DFT results

crystal & system & theory & remark & trap energy above the valence band of 1L WS2, +1/0 transition [eV] \\
\hline
near-interface V_O, amorphous HfO2 on 1L WS2 & 3.2 Å from interface 1 in a-HfO2, coordinated by 3 Hf & HISS & one site in one model; one charge is only metastable; the same calculation in HSE06 missed its lab check & 2.83 \\